DFT results

## a-Ta2O5 with 4.7 surface OH sites per nm², etch step *Ta + *OH + HI(g) → *Ta-I + H2O(g) (HI turning OH into H2O), initial-state d(Ta–O) = 1.86, 1.90, 1.93, 1.97, 2.16, 2.17 Å, 1.27 nm² surface cell
rev-vdW-DF2//r2SCAN+rVV10 results
remark: not checked against measurements; a better way to the gas may need less; one patch of a glass that a learned potential made; the surface is metastable, as it has a lower form
desorption energy of the gaseous product: 0.21 eV

## reaction Ni(CO)4* → Ni(CO)3* + CO* on Ni-terminated δ-Ni2Si(100) (axes b < a < c) precovered with 4.8 I per nm², in-plane cell area 1.05 nm²
rev-vdW-DF2 results
remark: the saddle has no imaginary mode on a rigid slab; the layer rearranges into a higher form than its reference, and a lower one may exist
Ni-C distance in the transition state (breaking bond): 2.37 Å
net Bader charge on the adsorbate in the transition state: -0.63 e
zero-point correction to the forward barrier: 0.00 eV

## SiH3 adsorbed on Si-terminated MnP-type RhSi(011) (axes b < a < c) precovered with 4.4 CH2CHCH2 per nm², 1.58 nm² cell
rev-vdW-DF2 results
shortest bond from adsorbate Si to surface Rh: 2.33 Å
shortest bond from adsorbate H to surface Rh: 1.76 Å
longest Si-H bond length within the adsorbate: 1.71 Å

## a-In-Zn-O (cation ratio In:Zn = 2:1), In atom (bonded to 6 O at 2.12 to 2.23 Å), defect-free quenched configuration #6
r2SCAN with semicore states results
remark: such values missed their lab check, which had only other elements; a learned potential made the glass
quadrupole coupling C_Q of ¹¹⁵In: -110 MHz